{"compound": "tin sesquisulfide", "space_group": "P2_1/m, no. 11", "method": "HSE06", "theoretical direct band gap [eV]": 1.207}
{"compound": "CuGePS(11-20) slab", "space_group": "R3m, no. 160", "system": "slab thickness = 7.5 Å", "method": "r2SCAN", "theoretical direct band gap [eV]": 0.863}
{"compound": "stannite Ag2CdGeSe4(100) slab", "space_group": "I-42m, no. 121", "system": "slab thickness = 11.7 Å", "method": "HSE06", "theoretical direct band gap [eV]": 1.634}
{"compound": "Lu4Hf3O12", "space_group": "P-1", "system": "(010) surface, 12.1 Å film", "method": "HSE06", "theoretical direct band gap [eV]": 5.325}
{"compound": "barium zinc oxysulfide(100) slab", "space_group": "Pca2_1, no. 29", "system": "slab thickness = 12.5 Å", "method": "HSE06", "theoretical direct band gap [eV]": 3.157}
{"compound": "RbScO2(110) slab", "space_group": "I-42d, no. 122", "system": "slab thickness = 8.4 Å", "method": "HISS", "theoretical direct band gap [eV]": 4.524}
{"compound": "Sr2RuH6(110) slab", "space_group": "Fm-3m, no. 225", "system": "slab thickness = 10.6 Å", "method": "HISS+SOC", "theoretical direct band gap [eV]": 3.443}
{"compound": "cadmium diarsenide(001) slab", "space_group": "P4_12_12, no. 92", "system": "slab thickness = 15.4 Å", "method": "HISS", "theoretical direct band gap [eV]": 2.179}